Simulation summary

Task: estimate the PBEsol result for ordered CdTe0.75Se0.25 (P-43m, cubic).
Answer: average electron effective mass 0.05 m₀

Q: What does PET-OMat-S (machine-learned potential) give for the (110) surface of rock-salt HfC (Fm-3m) (9.7 Å film)?
A: The specific surface energy is 3.3 J/m2.
Experimentally, HfC (phase not stated) has a mean surface energy of 1.825 J/m² (1773 K, multiphase equilibrium).

Q: What does PBEsol give for MgPb3(11-20) surface (P-6m2, hexagonal) (film thickness 3.5 Å) (remark: doubtful)?
A: The mean density of states in a window of roughly ±0.2 eV centred on EF is 0.649 states/eV per atom.

Task: estimate the PBE+D3(BJ) result for Cd6TeS3Se2 (Cm, monoclinic).
Answer: atomic volume 28 Å^3/atom

Task: estimate the PBE result for I substituting for S (next to 3 Sb) in SbNbS4 (P-6m2) (1 in 16) (remark: doubtful: it includes the strain energy of another functional's geometry).
Answer: substitutional energy -0.8 eV

Q: What does SevenNet-l3i5 (machine-learned potential) give for the neutral Ag vacancy (V_Ag) (next to 10 Ag and 2 Zn) in ZnAg3 (Cmmm, orthorhombic) (supercell size: 32 atoms, chemical potential limit: Zn-rich)?
A: The defect formation energy is 0.6 eV.

Q: What does PET-MAD-S 1.6 (machine-learned potential) give for ordered Ga0.6Al0.4As0.8Sb0.2 (R3m, rhombohedral) (remark: without LO-TO splitting)?
A: The highest Γ-point phonon frequency is 372 cm^-1.

Task: estimate the PBE result for NiAl3(010) surface (P21/m, monoclinic) (film thickness 8.6 Å) (remark: doubtful: it includes the strain energy of another functional's geometry).
Answer: specific surface energy 1.2 J/m2